Computed values

We ran r2SCAN on the monoclinic Pd7Al3(110) surface [C2/m] (film 15.4 angstroms in thickness) and found that its DOS within ~0.2 eV of EF is 0.329 states/eV per atom.
When the (101) surface of Nb2MoGa2 [P4/mbm] (10.9 Å film) is calculated with HSE06, the DOS within ~0.2 eV of EF is 0.418 states/eV per atom.